Calculated properties

| Compound | Space group | Theory | Volume [Å³ per atom] |
|---|---|---|---|
| ordered Ge$_{0.75}$Si$_{0.25}$ | P$\bar{4}$m2 | revPBE | 24.0 |